Calculated properties

| crystal | space group | case | measured | functional | remark | result |
|---|---|---|---|---|---|---|
| B2 PdMn | Pm-3m | +3% biaxial strain in the (110) plane | unstrained PdMn (CuAuI type, P4/mmm): ordered moment = 4.4 μB (for Mn, 298 K, neutron diffraction) | PBEsol | - | average DOS within approximately ±0.4 eV of the Fermi level 0.578 states/eV per atom; highest spin moment of any atom 3.830 μ_B; strain energy per atom 15.71 meV atom⁻¹; mean in-plane stress (negative in compression) 5.840 GPa |
| Nb2W2S7Se | P3m1 | - | - | GFN1-xTB (tight binding) | - | average DOS within approximately ±0.4 eV of the Fermi level 0.532 states/eV per atom |
| ordered Si2.5Ge0.5Sb4 | Pm | +3% uniaxial strain along [100], other dimensions held | - | SCAN | doubtful | average DOS within approximately ±0.4 eV of the Fermi level 0.301 states/eV per atom |
| Ti7NiSi8 | Pm | +2.4% biaxial strain in the (001) plane | - | r2SCAN | - | average DOS within approximately ±0.4 eV of the Fermi level 0.585 states/eV per atom; strain energy per atom 11.31 meV atom⁻¹; mean in-plane stress (negative in compression) 5.030 GPa |
| TaRuSi | Ima2 | +2% biaxial strain in the (001) plane, other dimensions held | - | r2SCAN | - | average DOS within approximately ±0.4 eV of the Fermi level 0.671 states/eV per atom; strain energy per atom 19.45 meV atom⁻¹; mean in-plane stress (negative in compression) 10.32 GPa |
| Ba2LaCu3O7 | Pmmm | at 7.5 GPa | - | r2SCAN | - | average DOS within approximately ±0.4 eV of the Fermi level 0.263 states/eV per atom |
| TaVNbCN2 | Amm2 | -3% biaxial strain in the (010) plane | - | SCAN | - | average DOS within approximately ±0.4 eV of the Fermi level 0.314 states/eV per atom |
| VAsCl | Amm2 | -2.4% uniaxial strain along [001] | - | LDA | - | average DOS within approximately ±0.4 eV of the Fermi level 0.801 states/eV per atom; highest spin moment of any atom 0.955 μ_B |
| Ba2LaAl3O9 | P-3m1 | on the lattice of Ba2LaFe3O9 | - | LDA | doubtful | average DOS within approximately ±0.4 eV of the Fermi level 0.543 states/eV per atom |
| Cl | - | sheet | - | rev-vdW-DF2 | - | average DOS within approximately ±0.4 eV of the Fermi level 0.514 states/eV per atom |
| Hf4AuCuAl6 | C2/m | +1% biaxial strain in the (001) plane, other dimensions held | - | LDA | - | average DOS within approximately ±0.4 eV of the Fermi level 0.659 states/eV per atom |
| ordered TaS0.5Se1.5 | R3m | -1.5% biaxial strain in the (0001) plane | - | PBE+D3(BJ) | doubtful | average DOS within approximately ±0.4 eV of the Fermi level 0.625 states/eV per atom |
| Si7Ge3Sn4 | R3m | +3% biaxial strain in the (10-10) plane | - | PBE | - | average DOS within approximately ±0.4 eV of the Fermi level 0.146 states/eV per atom |
| Ta5NbC6 | P-6 | at 1.5 GPa | - | LDA | - | average DOS within approximately ±0.4 eV of the Fermi level 0.520 states/eV per atom |
| Zr3Ta3Mo2Si4 | Amm2 | +3.6% shear strain between [100] and [001] | - | PBE | - | average DOS within approximately ±0.4 eV of the Fermi level 0.651 states/eV per atom |
| VMn3O8 | Pmmm | - | - | PBEsol | - | average DOS within approximately ±0.4 eV of the Fermi level 0.290 states/eV per atom; spin polarization near the Fermi level 13.75 %; highest spin moment of any atom 2.640 μ_B |
| Ge5S4Se6 | P-3m1 | - | - | LDA | - | average DOS within approximately ±0.4 eV of the Fermi level 0.254 states/eV per atom |
| Mn3GaN | Pm-3m | spins ferromagnetic | Mn3GaN (cubic, Pm-3m): ordered moment = 2.34 μB (for Mn, 4.2 K) | PBEsol | - | average DOS within approximately ±0.4 eV of the Fermi level 0.801 states/eV per atom; spin polarization near the Fermi level -16.47 %; highest spin moment of any atom 0.983 μ_B |
| NbTiGe2 | Pmmm | on the lattice of HfTiGe2 | - | PBEsol | - | average DOS within approximately ±0.4 eV of the Fermi level 0.626 states/eV per atom |
| Fe3CoNi8 | P2/m | +3% biaxial strain in the (010) plane | - | PBEsol | - | average DOS within approximately ±0.4 eV of the Fermi level 0.819 states/eV per atom; spin polarization near the Fermi level -50.97 %; highest spin moment of any atom 2.808 μ_B |
| TaWMo2Ge4Si4 | Imm2 | - | - | PBE | - | average DOS within approximately ±0.4 eV of the Fermi level 0.296 states/eV per atom |
| NbTi3O8 | C2/m | +1.5% biaxial strain in the (001) plane | - | PBE | doubtful | average DOS within approximately ±0.4 eV of the Fermi level 0.362 states/eV per atom; spin polarization near the Fermi level 31.41 % |
| AuAgGa4 | Pmn21 | - | - | revTPSS | doubtful: the average over energy may be far from the value at the Fermi level itself, and can even change the other way | average DOS within approximately ±0.4 eV of the Fermi level 0.324 states/eV per atom |
| MgMn2Se4 | Fd-3m | no spin | - | r2SCAN | doubtful | average DOS within approximately ±0.4 eV of the Fermi level 1.577 states/eV per atom |
| AgCu2Sb | P3m1 | +0.75% uniaxial strain along [11-20] | - | LDA | - | average DOS within approximately ±0.4 eV of the Fermi level 0.359 states/eV per atom |
| CaMgCuS3 | P-62m | - | - | WC | doubtful | average DOS within approximately ±0.4 eV of the Fermi level 0.505 states/eV per atom |
| Pb2CGe | P3m1 | at 2 GPa | - | rev-vdW-DF2 | - | average DOS within approximately ±0.4 eV of the Fermi level 0.379 states/eV per atom |
| Au4In7Bi | Amm2 | +1.6% biaxial strain in the (100) plane | - | RPBE | - | average DOS within approximately ±0.4 eV of the Fermi level 0.375 states/eV per atom; mean in-plane stress (negative in compression) 0.951 GPa |
| VPt3Se8 | P-3m1 | +1% uniaxial strain along [1-100] | - | PBE+D3(BJ) | - | average DOS within approximately ±0.4 eV of the Fermi level 0.384 states/eV per atom; spin polarization near the Fermi level 42.75 %; highest spin moment of any atom 1.587 μ_B; strain energy per atom 0.606 meV atom⁻¹; longitudinal stress in uniaxial tension (+) or compression (−) 1.043 GPa |
| Fe | I4/mmm | - | Fe (γ (fcc)): ordered moment = 0.7 μB (for Fe, precipitates in fcc copper, 1.5-4.6 K, neutron diffraction) | PBE | - | average DOS within approximately ±0.4 eV of the Fermi level 1.282 states/eV per atom; highest spin moment of any atom 1.587 μ_B |
| Ru11Ni | Pmm2 | - | - | PBE | - | average DOS within approximately ±0.4 eV of the Fermi level 0.955 states/eV per atom |
| Co3NiSi8 | Pm-3m | at 16 GPa | - | PBE | - | average DOS within approximately ±0.4 eV of the Fermi level 0.273 states/eV per atom |